- ordered Ba₀.₂₅Ca₀.₇₅Al₂ in P3m1, neutral Ca vacancy (V_Ca) (next to 12 Al and 4 Ca), 36-atom supercell, referenced to the pure elements: SG4 (remark: doubtful: it includes the strain energy of another functional's geometry) E_f 2.33 eV
- C₄CrMo₄Ta in P2/m: GGA-PBEsol near-Fermi-level density of states (DOS, window half-width ≈ 0.4 eV) 0.623 states/eV per atom, DOS spin polarization near E_F 13.59 %, Hill shear modulus 123.9 GPa, modulus of elasticity (Hill average) 325.9 GPa, largest normal-mode wavenumber at the simulation cell's Brillouin-zone center 743.5 cm^-1, largest single-site spin moment (m_max) 1.126 μ_B
- Rh₃Ru in I4/mmm, neutral Ru vacancy (V_Ru), 32-atom supercell: r²SCAN mean outward displacement of first-shell atoms from the defect site 0.000 angstrom, maximum host-atom displacement 0.021 angstrom
- tetragonal zircon BiVO4 in I41/amd, W substituting for V, 25% W: mTASK net μ_spin per cell 1 μ_B, largest single-site spin moment (m_max) 0.557 μ_B
- Mg2CdZnSe4 in P3m1: GGA-PBEsol (remark: without LO-TO splitting) highest phonon wavenumber at q = 0 (without LO–TO splitting) 307 cm^-1
- ordered Ga₀.₆Al₀.₄P(100) surface in C2, t_film = 8.6 Å: r²SCAN electron affinity 3.63 eV
- La3Cu4P4O2 in I4/mmm, (101) surface, 7.9 Å film: HSE computed electronic band gap 0.00 eV
- CaPd7 in Fm-3m, Co substituting for Pd (next to 12 Pd), 1 in 28: r2SCAN+rVV10 near-Fermi-level density of states (DOS, window half-width ≈ 0.4 eV) 0.960 states/eV per atom, largest single-site spin moment (m_max) 2.384 μ_B
- InN₄Sc₂Y in Cmmm, substitutional Cd impurity at the In site (Cd_In), 1 out of 6: r2SCAN+D3(BJ) net μ_spin per cell 1 μ_B, largest single-site spin moment (m_max) 0.158 μ_B
- RbNiBr3 in P63/mmc, (10-10) surface, 6.3 Å film: HISS (remark: not the ground state; doubtful: it includes the strain energy of another functional's geometry) specific surface energy 0.09 J m⁻²
- AlCu₅ in P3m1: vdW-DF3-opt2 near-Fermi-level density of states (DOS, window half-width ≈ 0.4 eV) 0.309 states/eV per atom
- FHNiO in R3m, substitutional Pd impurity at the Ni site (Pd_Ni), 1 out of 7: HSE largest single-site spin moment (m_max) 1.747 μ_B
- HfMoZnZr(110) surface in F4̄3m, t_film = 9.3 Å: r²SCAN workfunction 4.19 eV
- Fe₂O₆PbSn in Pmn2₁: MS-B86bl (remark: not the ground state; doubtful: it includes the strain energy of another functional's geometry) ΔH_f -1.06 eV/atom
- Al₃Ni₅ in Cmmm: r²SCAN near-Fermi-level density of states (DOS, window half-width ≈ 0.4 eV) 0.447 states/eV per atom
- Zr2S3Se in C2/m, P substituting for Se, 1 in 6: r2SCAN+D3(BJ) computed widest gap in the density of states around E_F 0.794 eV, computed energy gap between occupied and unoccupied states 0.000 eV
- SrLaCuTe3 in P21/m, (010) surface, 8.7 Å film: r2SCAN+D3(BJ)-ATM specific surface energy 0.66 J m⁻²
- Y3Cu2Zn4 in C2/m, (001) surface, 7.6 Å film: HSE (remark: doubtful: it includes the strain energy of another functional's geometry) specific surface energy 1.12 J m⁻²
- BeS₂Zn, (11-20) film, ~7 Å thick ({110} of the parent cubic lattice), outermost S replaced by O: HSE03 computed smallest direct gap 3.598 eV
- half-Heusler MnNiSb in F4̄3m, neutral Ni vacancy (V_Ni), 24-atom supercell, referenced to the pure elements: PET-OMat-S (machine-learned potential) E_f 1.25 eV
- CoPt₂(001) surface in I4₁/amd, t_film = 17.2 Å: r2SCAN+rVV10 near-Fermi-level density of states (DOS, window half-width ≈ 0.2 eV) 0.814 states/eV per atom, DOS spin polarization near E_F -40.84 %, largest single-site spin moment (m_max) 2.316 μ_B
- RhSn₄(110) surface in Ccce, t_film = 11.1 Å: mTASK workfunction 3.87 eV
- OTi₅ in C2/c: HSE12 computed electronic band gap 0.00 eV
- ordered In₀.₄Al₀.₆As in Cm, neutral Al on the As site (Al_As) (site 3 of 5), 30-atom supercell: HSE computed widest gap in the density of states around E_F 0.713 eV, largest single-site spin moment (m_max) 0.148 μ_B
- SrSn2Se3, (010) film, about 11 Å thick (on the ordered crystal's own axes), with S for the outermost Se: r²SCAN (remark: doubtful: this method may have relaxed the cell to another structure than the given one) electron affinity 3.43 eV
- Ru₆Sc₅Zr in C2/m: r²SCAN unit-cell parameter a 7.844 angstrom, unit-cell edge length b 13.58 angstrom, c 4.534 angstrom
- Cr₄Ga(101) surface in I4/m, t_film = 7.9 Å: TM near-Fermi-level density of states (DOS, window half-width ≈ 0.2 eV) 0.738 states/eV per atom
- Nb4MoNi in P4/mmm: SOGGA near-Fermi-level density of states (DOS, window half-width ≈ 0.4 eV) 0.984 states/eV per atom
- In7P4As3 in Cm, neutral As-on-In antisite (site 4 of 7), 42-atom cell, from the pure elements: SevenNet-0 (machine-learned potential) E_f 0.91 eV
- ClPd₆Se₇ in Pm, two solute atoms near each other: HISS near-Fermi-level density of states (DOS, window half-width ≈ 0.4 eV) 0.399 states/eV per atom
- Zr4GeSi in P4/mcc, (101) surface, 6.2 Å film: HISS (remark: doubtful: it includes the strain energy of another functional's geometry) specific surface energy 2.18 J m⁻²
- Ti4Ni4Ge3Si5 in Pm, Co substituting for Ni (site 1 of 4), 1 in 8: GGA-PBEsol near-Fermi-level density of states (DOS, window half-width ≈ 0.4 eV) 0.671 states/eV per atom